Computed values

Calculations on the band of the antisymmetric C-H stretch of CH3 bonded to Si (6 modes per cell) at the reacting site after the step Si-H* + SiMe3(NMe2) → Si-SiMe3* + HNMe2 on H/Si$_{0.5}$Ge$_{0.5}$(100)-(2×1) with two H per dimer (one on each atom) (simulation cell of 1.2 nm²) with r²SCAN+rVV10 (remark: one random arrangement of the alloy; the product may have lower forms) yield a harmonic vibrational frequency (intensity-weighted average) of 3093 1/cm, a band position with Morse anharmonic correction of 2964 1/cm and a harmonic band position after H → D exchange of 2287 1/cm.